Calculated properties

Q: What does r2SCAN give for a neutral Ir vacancy in ZrTiIr2Co2Zn2 (P-4m2) (32-atom cell) (remark: doubtful: the result may have an error that comes from the set-up or the analysis)?
A: The avg. 1NN radial relaxation around the defect (+ outward, − inward) is -0.039 angstrom.

Q: What does SG4 give for In at the Si position (site 4 of 9) in ordered Ge2.5Si4.5C (#6) (substitution level 1/18)?
A: The theoretical energy gap between occupied and unoccupied states is 0.000 eV.

Task: estimate the PBEsol result for a (100)-oriented surface of Ti5Te (#65) (6.0 Å slab).
Answer: surface energy per unit area 1.57 J m⁻²

Q: What does r2SCAN give for Ag at the Pt position in CoPtNiAl3 (#123) (substitution level 1/8)?
A: The substitution energy E_sub is 1.90 eV.